MgGaAlO4 (space group #91) / r²SCAN / energy of formation -2.85 eV per atom
K3Pd8Hg (space group #156) / r²SCAN / energy of formation -0.01 eV per atom